DFT results

Pb7SSe5Te (R3m) / optPBE-vdW / theoretical energy band gap 0.5 eV